Mo diffusion along the coincidence interface of Rh(111) with N-terminated TiN(111), matched at 16:13 surface cells, rotated by 13.9°, TiN strained by -0.4% and -0.4% / r2SCAN meta-GGA (remark: this method missed its lab check; an idealized interface) / migration energy of the substitutional molybdenum–rhodium vacancy complex along [-101]: 2.07 eV / migration energy of the substitutional molybdenum–rhodium vacancy complex along [1-21]: 2.07 eV